| Formula | Method | Remark | Result |
|---|---|---|---|
| amorphous Si54Al31P15 oxide | r²SCAN+rVV10 | a learned potential made the glass | harmonic heat capacity at 500 K 0.975 kJ/(kg K); harmonic heat capacity at 600 K 1.04 kJ/(kg K) |
| amorphous Co74B20P6 | r²SCAN | a learned potential made the glass | harmonic heat capacity at 100 K 0.226 kJ/(kg K); harmonic heat capacity at 150 K 0.324 kJ/(kg K); harmonic heat capacity at 200 K 0.384 kJ/(kg K); harmonic heat capacity at 250 K 0.422 kJ/(kg K); harmonic heat capacity at 300 K 0.448 kJ/(kg K); harmonic heat capacity at 400 K 0.477 kJ/(kg K) |
| amorphous BCN:H (46 at.% B, 15 at.% C, 10 at.% N and 29 at.% H, mass density 1.851 g cm⁻³) | r²SCAN+rVV10 | a learned potential made the glass | harmonic heat capacity at 500 K 1.79 kJ/(kg K); harmonic heat capacity at 600 K 2.00 kJ/(kg K) |
| amorphous Si78B22 oxynitride with 36% N | r²SCAN+rVV10 | a learned potential made the glass | harmonic heat capacity at 100 K 0.227 kJ/(kg K); harmonic heat capacity at 150 K 0.382 kJ/(kg K); harmonic heat capacity at 200 K 0.519 kJ/(kg K); harmonic heat capacity at 250 K 0.638 kJ/(kg K); harmonic heat capacity at 300 K 0.741 kJ/(kg K); harmonic heat capacity at 400 K 0.899 kJ/(kg K) |
| amorphous Hf25.7Ti7.7O66.7 | r²SCAN+rVV10 | a learned potential made the glass | harmonic heat capacity at 100 K 0.126 kJ/(kg K); harmonic heat capacity at 150 K 0.191 kJ/(kg K); harmonic heat capacity at 200 K 0.243 kJ/(kg K); harmonic heat capacity at 250 K 0.282 kJ/(kg K); harmonic heat capacity at 300 K 0.311 kJ/(kg K); harmonic heat capacity at 400 K 0.348 kJ/(kg K) |
| amorphous silicon boron oxynitride (Si0.83B0.17O0.589N0.884) | r²SCAN+rVV10 | a learned potential made the glass; the cells have voids | harmonic heat capacity at 500 K 0.995 kJ/(kg K); harmonic heat capacity at 600 K 1.07 kJ/(kg K) |
| amorphous Zn18Ge5Te77 oxide | r²SCAN+rVV10 | a learned potential made the glass | harmonic heat capacity at 500 K 0.445 kJ/(kg K); harmonic heat capacity at 600 K 0.459 kJ/(kg K) |
| amorphous CoWB (atomic ratio Co:W:B = 70:14:16) | r²SCAN | a learned potential made the glass | harmonic heat capacity at 500 K 0.345 kJ/(kg K); harmonic heat capacity at 600 K 0.350 kJ/(kg K) |
| amorphous Sn22.9W5.3Zn5O66.8 | r²SCAN+rVV10 | a learned potential made the glass | harmonic heat capacity at 500 K 0.434 kJ/(kg K); harmonic heat capacity at 600 K 0.449 kJ/(kg K) |
| amorphous SiSe (atomic ratio Si:Se = 34:66) | r²SCAN+rVV10 | a learned potential made the glass | harmonic heat capacity at 500 K 0.386 kJ/(kg K); harmonic heat capacity at 600 K 0.391 kJ/(kg K) |
| a-HfMgOx (Hf:Mg = 88:12) | r²SCAN+rVV10 | a learned potential made the glass | harmonic heat capacity at 500 K 0.338 kJ/(kg K); harmonic heat capacity at 600 K 0.349 kJ/(kg K) |
| amorphous Zr30.1Mg4.5Sr3O51.8N10.6 | r²SCAN+rVV10 | a learned potential made the glass | harmonic heat capacity at 500 K 0.547 kJ/(kg K); harmonic heat capacity at 600 K 0.565 kJ/(kg K) |